Compound, System, Method, Remark, Relative energy E_rel (reference: R3m structure) [meV atom⁻¹]
4H-carborundum, started as P63mc, WC, doubtful: it includes the strain energy of another functional's geometry, -0.27